Simulation summary

magnesium zinc oxide (MgZnO2) [P4/mmm, tetragonal] (biaxial ε∥ = +1.5%, (001) plane) was studied in LDA+U, where its total energy per atom referenced to zero strain equals 3.743 meV per atom and its mean in-plane stress σ∥ (positive = tensile) equals 4.578 GPa.
Within DFT-PBEsol, α-quartz SiO2 [P3_121, trigonal] (biaxial ε∥ = -2%, (0001) plane) is found to have a total energy per atom referenced to zero strain of 3.345 meV per atom and a mean in-plane stress σ∥ (positive = tensile) of -1.690 GPa.
Ta2V3Si [P63/mmc] (+4.5% biaxial strain in the (0001) plane) was studied in SevenNet-0 (machine-learned potential), where its total energy per atom referenced to zero strain equals 42.06 meV per atom and its mean in-plane stress σ∥ (positive = tensile) equals 9.363 GPa.
Within DFT-PBE, Pb2SnSSe2 [Immm] (+0.75% uniaxial strain along [100]) is found to have a total energy per atom referenced to zero strain of 0.294 meV per atom and a uniaxial normal stress (compression negative) of 0.433 GPa.
Within SevenNet-0 (machine-learned potential), YRe2SiC [Cmcm, orthorhombic] (+1.5% [001] uniaxial strain) is found to have a total energy per atom referenced to zero strain of 1.305 meV per atom and a uniaxial normal stress (compression negative) of 1.728 GPa.
Within DFT-PBEsol, Sn2Ge3SiN8 [Cm] (-2.4% uniaxial strain along [001]) is found to have a total energy per atom referenced to zero strain of 7.412 meV per atom and a uniaxial normal stress (compression negative) of -9.130 GPa.
Ir5Sn7 [I4mm] (+1.5% uniaxial strain along [001]) was studied in MACE-MPA-0 (machine-learned potential), where its total energy per atom referenced to zero strain equals 2.090 meV per atom and its uniaxial normal stress (compression negative) equals 2.208 GPa.
gallium aluminum phosphide (Ga2AlP3) [I-4m2, tetragonal] (biaxial ε∥ = -2.4%, (001) plane) was studied in PET-MAD-S 1.6 (machine-learned potential), where its total energy per atom referenced to zero strain equals 9.719 meV per atom and its mean in-plane stress σ∥ (positive = tensile) equals -3.293 GPa.
CdZn3 intermetallic [Pmm2, orthorhombic] (uniaxial [010] strain of +1.6%, laterally clamped) was studied in MACE-MPA-0 (machine-learned potential), where its total energy per atom referenced to zero strain equals 1.153 meV per atom and its uniaxial normal stress (compression negative) equals 1.305 GPa.
Within DFT-PBEsol, K2NiF4-type Ba2SnO4 (biaxial ε∥ = -3%, (110) plane) is found to have a total energy per atom referenced to zero strain of 22.49 meV per atom and a mean in-plane stress σ∥ (positive = tensile) of -7.571 GPa.
Hf2TiGeO8 [P2, monoclinic] (-1.5% [001] uniaxial strain) was studied in DFT-PBEsol, where its total energy per atom referenced to zero strain equals 1.024 meV per atom and its uniaxial normal stress (compression negative) equals -1.627 GPa.
Within PET-OMat-S (machine-learned potential), beta-pyrochlore RbOs2O6 (+3% (001) biaxial strain, out-of-plane dimension fixed) is found to have a total energy per atom referenced to zero strain of 22.55 meV per atom and a mean in-plane stress σ∥ (positive = tensile) of 7.591 GPa.